Within HSE, C migration by the interstitial mechanism in monoclinic HfO2 (P21/c) (path: the lowest for long-range travel within one plane, charge -2) (remark: a rival form or path lies close; not checked against measurements) is found to have a lowest principal component of the activation elastic dipole tensor, transition state minus the orientation average of the ground state (positive if the crystal expands) of -7.1 eV, a middle eigenvalue of ΔP = P_saddle − ⟨P_ground state⟩, with ⟨ ⟩ the average over orientations (positive for lattice expansion) of -4.7 eV and a maximum eigenvalue of the elastic dipole difference P_saddle − ⟨Pgs⟩, with ⟨ ⟩ the average over orientations (positive = expansive) of 11.1 eV.